DFT results

Cd6S2TeSe3 in Cm by HSE06 (remark: doubtful: it includes the strain energy of another functional's geometry) → mixing enthalpy with respect to P3m1 Cd3STe2 and P3m1 Cd3SSe2 5.690 meV/atom
rock-salt NaBr, +1% uniaxial strain along [110] by LDA → hole effective mass m_h* harmonically averaged over directions 1.028 m_e, energy relative to the unstrained structure 0.248 meV/atom, tension-positive uniaxial stress 0.323 GPa
WSe3 in Pm-3m, +2.4% biaxial strain in the (001) plane by PET-OMAD-S (machine-learned potential) (remark: without LO-TO splitting) → ω_max(Γ) 255 cm-1
Mg3Cd3Se2Te4 in P3m1 by MACE-MPA-0 (machine-learned potential) → incompressibility 36 GPa